{"compound": "Fe3Ni12Zn", "space_group": "P4/mmm", "method": "r2SCAN meta-GGA", "magnetisation [T]": 1.14, "spin polarisation at Fermi level [%]": -40}